At the MACE-MPA-0 (machine-learned potential) level, ordered Ba<sub>0.5</sub>Sr<sub>0.5</sub>Cd (space group No. 160) (lattice fixed to that of BaSrZn<sub>2</sub>) shows an isotropic shear modulus μ (Hill approximation) of 7.28 GPa, a VRH Young's modulus of 19.97 GPa, a c<sub>11</sub> of 48.28 GPa, a c<sub>12</sub> of 35.61 GPa, a c<sub>13</sub> of 19.18 GPa and a c<sub>33</sub> of 22.87 GPa.
At the DFT (PBEsol) level, PbZnSTe (space group No. 119) (lattice fixed to that of PbCdSTe) shows a density of states within about 0.2 eV of the Fermi energy of 0.153 states/eV per atom.
According to r2SCAN meta-GGA, CuCdGe<sub>2</sub>As<sub>4</sub> (space group No. 82) has a density of states within about 0.2 eV of the Fermi energy of 0.462 states/eV per atom.
At the BEEF-vdW level, AgAlSeSO8 (space group C2/m) (C2/m order with 100% unlike pairs) (remark: doubtful: it includes the strain energy of another functional's geometry) shows a relative energy E<sub>rel</sub> (reference: Cm ordering) of -3.409 meV per atom.
According to SCAN+rVV10, Cs2RbVOF5 (space group I4mm) (remark: doubtful: it includes the strain energy of another functional's geometry) has a ΔE<sub>f</sub> of -3.1 eV/atom.
At the optB86b-vdW level, Ca<sub>2</sub>FeO<sub>3</sub>Br (space group No. 129) (remark: not the ground state) shows a density of states within about 0.4 eV of the Fermi energy of 0.400 states/eV per atom, a near-E<sub>F</sub> spin polarization of -70.07 % and a largest on-site spin moment of 3.439 μ_B.
Experimentally, Fe3O4 (Fd-3m) at ambient pressure has an ordered moment of 4 μB (powder, for Fe, 298 K, A (tetrahedral) site, room temperature uncertain). At the r2SCAN meta-GGA level, CaTi2O4-type ferrosoferric oxide (at 15 GPa) (remark: not the ground state) shows a density of states within about 0.4 eV of the Fermi energy of 0.324 states/eV per atom, a near-E<sub>F</sub> spin polarization of -79.42 % and a largest on-site spin moment of 4.035 μ_B.
According to HSE06+D3(BJ), PdNO<sub>2</sub>F<sub>6</sub> (space group No. 65) has a largest on-site spin moment of 0.483 μ_B.